DFT results

ordered Sn0.25Ge0.75 (space group R3m) / DFT (PBE) / lattice parameter a 4.240 angstrom / cell length c 20.82 angstrom / crystallographic density Dx 5.174 g cm⁻³ / avg. NN distance rNN 2.548 angstrom / shortest distance between non-H atoms 2.493 angstrom
ordered Sn0.5Si0.5O2 (space group P2_12_12), (0 1 0)-oriented surface, slab thickness = 9.8 Å / rigid-ion Morse (force field) / surface energy per unit area 1.6 J/m²